Simulation summary

orthorhombic HgZn3STe3(010) surface (#38), film 8.5 angstroms in thickness
functional: GGA-PBEsol
calculated smallest direct gap: 0.328 eV

monoclinic LaTeO4F(010) surface (#12), film 7.6 angstroms in thickness
functional: GGA-PBEsol
calculated smallest direct gap: 3.011 eV